Simulation summary

According to GW (G0W0 from r2SCAN), Ca₄HgTe₄S [Immm] has a calculated band-gap energy of 1.05 eV.
According to r2SCAN+rVV10, Pb4Bi4Se5Te5 [Pm] (+0.8% biaxial strain in the (001) plane) has a volume of 32.0 Å³/atom.
At the DFT (PBEsol) level, InGa2Al2P5 [I-4m2] (-4.5% biaxial strain in the (001) plane, other dimensions held) shows a nearest-neighbor distance averaged over all atoms of 2.311 Å, a shortest center-to-vertex distance in the Al coordination polyhedron of 2.305 Å and a longest Al–X distance (X = first-shell neighbor) of 2.306 Å.
At the PET-OMat-S (machine-learned potential) level, Mn2FeNi2CoAl2 [P-4m2] shows a ΔE_f of -0.34 eV/atom.
At the DD-r2SCANH level, HgBe₇S₅Se₃ [P3m1] shows a calculated band-gap energy of 2.44 eV.
At the MACE-MPA-0 (machine-learned potential) level, Be₄FeGe [F-43m] shows a bulk elastic modulus of 197 GPa.
At the PBEsol+SOC level, L12 VPd₃ (-0.5% biaxial strain in the (001) plane) shows a density of states N(E) averaged over approximately E_F ± 0.2 eV of 1.198 states/eV per atom, a highest spin moment of any atom of 1.336 μ_B and a magnitude of the largest atomic orbital magnetic moment of 0.025 μ_B.
At the rSCAN level, InGa2Al4N7 [R3m] (remark: doubtful: it includes the strain energy of another functional's geometry) shows a ΔE_f of -1.12 eV/atom.
At the MVS level, HfZr3STe7 [P3m1] shows a density of states N(E) averaged over approximately E_F ± 0.4 eV of 0.183 states/eV per atom.
According to SevenNet-0 (machine-learned potential), La₄SiO₈ [C2/m] has a volume of 16.6 Å³/atom.
At the PET-MAD-S 1.6 (machine-learned potential) level, Ga₆AsSb₅ [C222] shows a Debye characteristic temperature from elastic data of 260.7 K.
At the SevenNet-l3i5 (machine-learned potential) level, Ca2MgAsN [P4/mmm] shows a VRH shear modulus G of 42.21 GPa, an isotropic Young's modulus in the Voigt–Reuss–Hill (VRH) scheme of 102.2 GPa, an elastic constant C11 of 115.3 GPa, an elastic constant C12 of 16.38 GPa, an elastic constant C13 of 33.02 GPa and an elastic constant C33 of 138.6 GPa.
According to TASK, post-perovskite CaPtO₃ (+1.5% shear strain between [100] and [010]) (remark: doubtful: the differences between the cells may be largely numerical noise or rounding) has an effective mass of electrons of 1.19 m_e.
At the PBE+U level, Ag₂FeV₃O₁₀ [Pm] shows a calculated gap between occupied and unoccupied bands at the sampled k-points (may overestimate the band gap, reported as 0 below 0.1 eV) of 0.26 eV.
At the CAM-B3LYP level, KGaGeO4 [C2] shows a calculated band-gap energy of 7.76 eV.
At the r2SCAN meta-GGA level, TaTiCo₂ [P4/mmm] (-3% uniaxial strain along [001]) shows a volume of 13.4 Å³/atom.
At the r2SCAN meta-GGA level, Ti2Pd3NiGe3 [Amm2] (-0.75% biaxial strain in the (001) plane) shows a lattice constant a of 3.679 Å, a unit cell dimension b of 11.21 Å, a c-axis lattice parameter of 6.562 Å, a density of 8.492 g/cc, a nearest-neighbor distance averaged over all atoms of 2.534 Å and a shortest center-to-vertex distance in the Ni coordination polyhedron of 2.497 Å.
At the r2SCAN meta-GGA level, Pb2RuTaO6 [P4/mmm] (at 10 GPa) shows a lattice constant a of 3.962 Å, a c-axis lattice parameter of 7.890 Å, a density of 10.62 g/cc, a nearest-neighbor distance averaged over all atoms of 2.100 Å, a shortest center-to-vertex distance in the Ru coordination polyhedron of 1.981 Å and a longest Ru–X distance (X = first-shell neighbor) of 2.005 Å.
At the DFT (PBEsol) level, AgAuCaO2 [C2/c] shows an effective mass of electrons of 1.11 m_e.
According to r2SCAN meta-GGA, HfCuGa [P-62m] has an elastic constant C33 of 213.3 GPa, an elastic constant C44 of 106.4 GPa, a Poisson's ratio from the Hill-averaged bulk and shear moduli of 0.254, a polycrystalline longitudinal sound velocity of 4.862 km/s, a polycrystalline transverse sound velocity of 2.791 km/s and a Debye characteristic temperature from elastic data of 368.0 K.
At the HSE06 hybrid DFT level, LiCuIn2Se2S2 [C2] shows a calculated band-gap energy of 1.83 eV.
At the r2SCAN meta-GGA level, Sc₂Zn₃Si [Fmmm] shows a lattice constant a of 6.511 Å, a unit cell dimension b of 8.449 Å, a c-axis lattice parameter of 14.61 Å, a density of 5.192 g/cc and a nearest-neighbor distance averaged over all atoms of 2.593 Å.
At the PET-MAD-S 1.6+D3(BJ) (machine-learned potential) level, C₅H₃I₂N [Fmm2] shows a ΔE_f of 0.04 eV/atom.
According to PET-MAD-S 1.6 (machine-learned potential), Nb₂Ge [I4/mcm] (remark: without LO-TO splitting) has a highest phonon wavenumber at q = 0 (without LO–TO splitting) of 302 cm-1.
At the AM05 level, Hf₃TaNi₄ [P4/mmm] (remark: doubtful: it includes the strain energy of another functional's geometry) shows a ΔE_f of -0.33 eV/atom.
According to HSE06 hybrid DFT, CsLaCdTe₃ [Cmcm] (+0.75% uniaxial strain along [100]) has a longest Cd–X distance (X = first-shell neighbor) of 2.918 Å and an average transverse strain of -0.222 %.
At the EAM (force field) level, Au₅Al [P4/mmm] (+1.6% biaxial strain in the (001) plane) shows an energy relative to the unstrained structure of 1.831 meV per atom and a ⟨σ_∥⟩ (tension positive) of 1.170 GPa.
According to r2SCAN+rVV10, Cr₂MoTe₆ [C2/m] (remark: doubtful) has a volume of 26.3 Å³/atom.
At the r2SCAN meta-GGA level, aluminium monoxide [P4₁2₁2] shows a bulk elastic modulus of 107 GPa.
At the rev-vdW-DF2 level, W₃VSe₈ [P-6m2] (-1.6% biaxial strain in the (10-10) plane) shows a density of states N(E) averaged over approximately E_F ± 0.4 eV of 0.208 states/eV per atom, a spin polarization near the Fermi level of -10.71 %, a highest spin moment of any atom of 0.795 μ_B, an energy relative to the unstrained structure of 4.201 meV per atom and a ⟨σ_∥⟩ (tension positive) of -2.043 GPa.
At the DFT (PBEsol) level, Mn2NiPdAl4 [Pmmm] shows a density of states N(E) averaged over approximately E_F ± 0.4 eV of 0.527 states/eV per atom, a spin polarization near the Fermi level of -32.19 % and a highest spin moment of any atom of 2.103 μ_B.
At the HSE06 hybrid DFT level, SrRuTeO₆ [P312] (-0.75% biaxial strain in the (0001) plane) shows an ε_zz (z normal to the (0001) plane) of 0.721 %.